First-principles data

OFR2 run on Na4PtO4 (I4/m) (remark: doubtful: a missing or small moment may come from starting with too little spin, or none) finished: calculated band gap = 0.0 eV
DFT (r2SCAN) run on Pd4Cu3Al2 (10-10) surface (P-3m1), 10.9 Å film finished: mean distance to the nearest neighbour = 2.482 Å, distance between the film's outermost nuclei = 9.559 Å, shortest distance between two atoms = 2.381 Å
MVS run on Mg3TiCo4 (P4/mmm) finished: density of states within about 0.4 eV of the Fermi level = 1.236 states/eV per atom
DFT (PBEsol) run on Rb2PdO2 (Cmc2_1) (remark: without LO-TO splitting) finished: highest zone-center phonon = 522 cm⁻¹
PBEsol+DMFT run on Ti12Cu3Ni (I4/mmm) finished: calculated band gap = 0.0 eV
PBEsol+DMFT run on GdRuO4 (001) surface (P2_1/c), 3.6 Å film (remark: not the ground state) finished: largest lasting moment of a d shell in the paramagnet = 1.032 μB, largest instantaneous moment of a d shell = 1.855 μB, mass enhancement of the quasiparticles = 2.572
hybrid DFT (HSE06) run on TiTaO4 (P2_1/c) (remark: doubtful: it includes the strain energy of another functional's geometry) finished: formation energy = -3.1 eV per atom
r2SCAN+D3(BJ) run on ZnGePAs (Cc) (remark: doubtful) finished: electron effective mass = 0.22 electron masses
PBEsol+D3(BJ) run on NaAgIn2Te4 (100) surface (I-42m), 16.0 Å film (remark: doubtful: it includes the strain energy of another functional's geometry) finished: surface energy = 0.8 J/m²
MS-PBEl run on DyNiSb2 (P4/nmm) finished: density of states within about 0.2 eV of the Fermi level = 1.005 states/eV per atom, spin polarisation near the Fermi level = -45.22 %, largest spin moment on one atom = 4.539 μB
DFT (r2SCAN) run on PtPd2Ni5 (Pmm2), neutral Pd-on-Ni antisite (PdNi) (site 5 of 5), 32-atom cell, from the pure elements finished: formation energy = 0.2 eV
AM05 run on Ni5AgIn9 (P31m), Cd at the In position (CdIn) (next to 1 Ag, 6 In and 4 Ni), 5.56% Cd finished: density of states within about 0.4 eV of the Fermi level = 0.334 states/eV per atom
DFT (PBEsol) run on rhombohedral β-CuCNS, Co at the Cu position (CoCu), 12.5% Co finished: calculated gap between filled and empty levels = 0.061 eV
r2SCAN+rVV10 run on Sc2CrSbO8 (Cmmm), neutral Li interstitial (Li_i), 24-atom cell finished: net spin moment of the cell = 3 μB, largest spin moment on one atom = 1.423 μB
DFT (r2SCAN) run on Ta2Sn (I4/mmm) finished: density of states within about 0.4 eV of the Fermi level = 0.431 states/eV per atom
DFT (PBEsol) run on Nb5Ir4Pd (P4/mmm) finished: density of states within about 0.2 eV of the Fermi level = 0.813 states/eV per atom
optB88-vdW run on ZrS2 (100) surface (P2_1/m), 4.8 Å film finished: electron affinity = 5.2 eV
r2SCAN+SOC run on Sc6Sn2N (Fm-3m), neutral Sn interstitial (Sn_i), 36-atom cell finished: density of states within about 0.4 eV of the Fermi level = 0.971 states/eV per atom
r2SCAN+SOC run on LaTi2Ga4 (101) surface (I4/mmm), 12.7 Å film finished: work function = 4.4 eV
HSEsol run on ZrTa2Nb3 (110) surface (P4/mmm), 4.7 Å film finished: calculated band gap = 0.0 eV
DFT (r2SCAN) run on Mn2AlB2 MAB phase, P at the B position (PB), 1 in 10 (remark: doubtful) finished: lattice constant a = 2.966 Å, lattice constant b = 11.22 Å, lattice constant c = 2.983 Å, mean distance from the doped site to its 2 nearest neighbours = 1.947 Å, change in volume per atom = 11.35 %
hybrid DFT (HSE06) run on Mg3CdS3Se (Pmmm) finished: calculated band gap = 2.0 eV
hybrid DFT (HSE06) run on SrTcO3, slab cut parallel to the (110) plane, about 10 Å thick (on the ordered crystal's own axes) finished: calculated band gap = 1.6 eV
DFT (r2SCAN) run on Mg2HgZn2Se5 (R3m), (11-20) surface, 6.2 Å film finished: calculated smallest direct gap = 2.127 eV
SevenNet-l3i5+D3(BJ) (machine-learned potential) run on In3GaTeSe3, sheet finished: energy of mixing from In3GaSe4 and In3GaTe4 as such sheets = 2.191 meV/atom
SOGGA run on CsAgPbF6 (P312), neutral Li interstitial (Li_i), 27-atom cell (remark: doubtful: a missing or small moment may come from starting with too little spin, or none) finished: net spin moment of the cell = 0.000 μB, largest spin moment on one atom = 0.000 μB
hybrid DFT (HSE06) run on Pd5CuGa6 (010) surface (Cmmm), 13.0 Å film (remark: doubtful: it includes the strain energy of another functional's geometry) finished: surface energy = 0.9 J/m²
DFT (r2SCAN) run on GaBP2 (11-20) surface (P3m1), 8.7 Å film finished: electron affinity = 4.3 eV
DFT (PBEsol) run on Sc2In3AlN6 (Pmm2), neutral vacancy on the Sc sublattice (VSc) (site 2 of 2), 48-atom cell, from the pure elements (remark: doubtful) finished: formation energy = 9.1 eV
DFT (PBEsol) run on TiMn2Ga3 (Cmmm) (remark: without LO-TO splitting) finished: highest zone-center phonon = 323 cm⁻¹
hybrid DFT (HSE06) run on MgZn2Se2Te (010) surface (Cm), 8.3 Å film finished: electron affinity = 3.2 eV
DFT (r2SCAN) run on RuRh2 (P-3m1), neutral vacancy on the Ru sublattice (VRu), 27-atom cell, Ru-rich finished: formation energy = 2.0 eV